O2 adsorbed on Ru(10-15) precovered with 0.6 cymene per nm², 1.69 nm² cell, cymene: p-cymene by rev-vdW-DF2 (remark: an adsorbed state may be short-lived; it may split as it lands; the search may have missed a lower arrangement of the layer) => shortest bond from adsorbate O to surface Ru 1.93 Å, O-O bond length within the adsorbate 1.45 Å
bixbyite In2O3, vacancy on the oxygen sublattice complexed with nitrogen substituting for oxygen (VO–NO), net spin 1 μB at charge +2 and 0 μB at charge +1, in a metastable form at charge +1 by r2SCAN (remark: one charge is never the lowest (negative U); such energies were too low in their lab check) => vertical emission energy if radiative (electron capture at charge +2) 0.26 eV
Si(100)-(2×1) with two H atoms per dimer, one at each end, surface Si atom (bonded to H and 2 Si, and to O of the adsorbate; 0.1 Å above the adsorbate-free surface's top heavy atom) beside intact adsorbed OH, coverage 0.85 per nm² by r²SCAN on r²SCAN+rVV10 geometries (remark: a bond of the surface opens) => Bader charge of Si (ground state) 1.43 e, Bader charge of Si (with the core hole, counting its charge) 0.45 e
a bilayer of boron phosphide on MoSSe (S-Mo-Se from the bottom) in AbA Cb stacking, sites lettered from the bottom, anions in capitals, strained to a common lattice by LDA (remark: not checked against measurements) => valence band maximum relative to the vacuum above -5.149 eV, conduction band minimum relative to the vacuum above -4.572 eV
4H-SiC, magnesium substituting for silicon (MgSi), 4H polytype, charge 0, C3v symmetry, local vibrational mode: the 3rd highest of 3, mostly of atoms other than the defect's Mg, degenerate, in a phonon gap by r2SCAN (remark: its lab check passed, but had no case like this) => isotope shift of the harmonic wavenumber (²⁶Mg in place of ²⁴Mg at the defect's Mg) -0.7 cm-1
SiHCl3 + PH3 → PH2SiCl3 + H2 (gas-phase protonolysis) by r²SCAN-D4//ωB97X-D3(BJ) => reaction enthalpy at 298 K -16.8 kJ/mol
a-GeSe, reaction Ge-Se + NH3 → Ge-NH2 + H-Se of one molecule with one Ge-Se bond, at one 2.4 Å bond picked as typical, with the attacked Ge bonded to 4 Se, and the leaving Se to 2 Ge at an angle of 98° to the bond, in the product by r²SCAN+rVV10 (remark: a learned potential made the glass) => distance from the attacked Ge to the leaving Se 3.38 Å, distance from the attacked Ge to the molecule's N 1.86 Å, distance from the molecule's N to the transferred H 3.27 Å, distance from the leaving Se to the transferred H 1.49 Å
an extra Zn atom in amorphous Ni55W45, relaxed from the largest voids, mean over sites by PBEsol on r²SCAN geometries (remark: not checked against measurements; a learned potential made the glass) => solution energy (against bulk Zn) -0.11 eV
h-BN [P63/mmc], beryllium substituting for boron complexed with beryllium substituting for boron (BeB–BeB), at the measured lattice, charge +1, spin 3/2, about C1 symmetry, nucleus: N with 2 B at 1.45 Å and 1 Be at 1.66 Å, 2.68 Å from the atom with the most spin by HSE06 => principal ¹⁴N hyperfine value (smallest in size) 0.51 MHz, principal ¹⁴N hyperfine value (middle in size) -0.60 MHz, principal ¹⁴N hyperfine value (largest in size) 22.9 MHz, core-polarization part of the isotropic ¹⁴N hyperfine coupling -8.17 MHz
InP (F-43m) with Sc on 1.56% of the In sites (3.1×10²⁰ cm⁻³), periodic array of neutral dopants, at the undoped r2SCAN+rVV10 lattice, no spin-orbit coupling by LAK on r²SCAN geometries (remark: not checked against measurements) => mean energy of the Sc d level in the conduction band (above the valence band edge) 2.45 eV, bottom of the Sc d level in the conduction band (above the valence band edge) 2.25 eV, top of the Sc d level in the conduction band (above the valence band edge) 2.90 eV, filling of the Sc d level in the conduction band 0.0 %, share on Sc of the Sc d level in the conduction band 54 %
Co substituting for Si at the (011) twin boundary in MnP-type NiSi, 3.01 solute atoms per nm² by PBEsol (remark: the solute's site lies off the boundary plane) => magnetic moment of the Co solute 1.61 μB
sapphire (Al2O3), germanium substituting for aluminum complexed with gallium substituting for aluminum (GeAl–GaAl), charge 0, spin 1/2, about C3 symmetry, nucleus: O with 3 Al at 1.83 to 1.96 Å and 1 Ge at 1.97 Å, 1.97 Å from the atom with the most spin, mean of 3 alike by HSE06 (remark: this charge is never the stable one) => net p spin on the atom (in its PAW sphere) 0.094 electrons